Computed values

Li4Ge5O12 in C2/c, no. 15 by DFT-r2SCAN → enthalpy of formation -1.99 eV atom⁻¹
aluminum tungsten oxide (AlWO4) in C2/m, no. 12 by DFT-r2SCAN → maximum magnetic moment on an individual atom 0.34 μB, magnetization 0.00 T, min(E_non-FM) − E_FM -24.7 meV per magnetic atom
ScCoGeH in P4/nmm, no. 129 by DFT-r2SCAN → energy above the convex hull of competing phases -10 meV per atom
BaMg4Sb2Te2 in R-3m, no. 166 by rev-vdW-DF2 → enthalpy of formation -0.79 eV atom⁻¹